Formula; Space group; Functional; Remark; Result
Sn2SI2; C2/m; an optimally tuned hybrid with spin-orbit coupling; -; computed E_gap 2.24 eV
TlOCl; Pmmn; DFT-r2SCAN; -; formation energy per atom -0.83 eV per atom
LiBaPdPb2; P4/nmm; DFT-r2SCAN; -; formation energy per atom -0.54 eV per atom
Ce2PtAs2; P63/mmc; DFT-r2SCAN; -; "largest atomic magnetic moment 0.97 Bohr magnetons; Js 0.00 T; unsigned degree of spin polarisation at EF 0.0 %; energy by which FM order is favored over the best competing order -16 meV per magnetic atom"
AlSI; Pca21; DFT-r2SCAN; -; net magnetic moment μ 0.00 μ_B/atom
LiPt2Al4; P4/mmm; DFT-PBE; -; net magnetic moment μ 0.00 μ_B/atom
NaZrSb; P4/nmm; DFT-r2SCAN; -; "largest atomic magnetic moment 0.16 Bohr magnetons; Js 0.05 T; unsigned degree of spin polarisation at EF 7 %; energy by which FM order is favored over the best competing order 4 meV per magnetic atom"
Fe3F8; Cmmm; r2SCAN+U; the magnetic order is undecided; net magnetic moment μ 0.00 μ_B/atom